Calculated properties

## Mo in Im-3m, #229, periodically ordered alloy containing 1 Li_Mo per 16 Mo lattice sites, uncharged Mo<sub>15</sub>Li ordered cell, symmetry Pm-3m, pulled along [100] under uniaxial stress
DFT-r2SCAN results
interatomic distance for the most elongated Mo–Mo neighbor pair under 0% tensile strain: 3.153 angstrom
interatomic distance for the most elongated Mo–Mo neighbor pair under 1% tensile strain: 3.188 angstrom
interatomic distance for the most elongated Mo–Mo neighbor pair under 2.5% tensile strain: 3.240 angstrom
interatomic distance for the most elongated Mo–Mo neighbor pair under 5% tensile strain: 3.329 angstrom
interatomic distance for the most elongated Mo–Mo neighbor pair under 7.5% tensile strain: 3.416 angstrom
interatomic distance for the most elongated Mo–Mo neighbor pair under 10% tensile strain: 3.502 angstrom